C3N3OZr8 (space group R-3m) / DFT (r2SCAN) / unscreened plasma energy of free electrons: 4.22 eV / least unscreened plasma energy over polarisations: 3.73 eV / lowest plasmon: 16.30 eV / plasmonic quality −ε1/ε2 at 633 nm: 0.49 / sunlight absorbed by an opaque piece: 43 % / daylight through a 10 nm film: 42 %
cubic F6MnZr / r²SCAN+U shifted to the HSE06 gap / onset of direct absorption at 10 per μm: 7.15 eV / direct absorption at 589 nm: 0.00 per μm / efficiency of an ideal solar cell 0.5 μm thick by direct absorption: 0.0 %
anti-K2NiF4-type OSb2Sr4 / r²SCAN+rVV10 / bulk modulus: 45 GPa
TeTi (space group P-6m2) / DFT (r2SCAN) / wavelength (dip in reflectance): 540 nm / reflectance (dip in reflectance): 42 %
As2BaPd2 (space group I4/mmm) / DFT (r2SCAN) / elastic constant (C11): 127 GPa / elastic constant (C12): 58.0 GPa / elastic constant (C13): 61.1 GPa / elastic constant (C33): 127 GPa / elastic constant (C44): 42.7 GPa / elastic constant (C66): 28.3 GPa
Al8Ga2Hf (space group Immm) / DFT (r2SCAN) / formation energy: -0.10 eV per atom
BFeNa3O7Si (space group P21/m) / r²SCAN+U / nearest neighbours (B–O): 1.33 Å / nearest neighbours (Si–O): 1.62 Å / nearest neighbours (Fe–O): 1.86 Å / nearest neighbours (Na–O): 2.30 Å
CeAl4 (space group I4/mmm) / DFT (r2SCAN) / interband ε2 (0.5 eV): 65 / interband ε2 (0.75 eV): 54 / interband ε2 (1 eV): 45 / interband ε2 (1.25 eV): 34 / interband ε2 (1.5 eV): 27 / interband ε2 (2 eV): 25
F7PuTc (space group P21) / DFT (r2SCAN) / site moments (Pu): 4.32 μB / site moments (Tc): -1.67 μB
AlHfIr2 (space group I4/mmm) / DFT (r2SCAN) / electrons per atom (filled shells, Ir 5d): 8.0 / band centre from the Fermi level (filled shells, Ir 5d): -3.42 eV / electrons per atom (filled shells, Hf 5d): 3.0 / band centre from the Fermi level (filled shells, Hf 5d): -3.84 eV / electrons per atom (filled shells, Al 3p): 2.3 / band centre from the Fermi level (filled shells, Al 3p): -4.36 eV
Pd3Bi4 (space group C2/m) / DFT (r2SCAN) / reflectance (450 nm): 59 % / reflectance (550 nm): 68 % / reflectance (633 nm): 68 % / reflectance (650 nm): 69 %
LaFe4P12 (space group Im-3) / DFT (r2SCAN) / reflectance (450 nm): 48 % / reflectance (550 nm): 47 % / reflectance (633 nm): 48 % / reflectance (650 nm): 47 %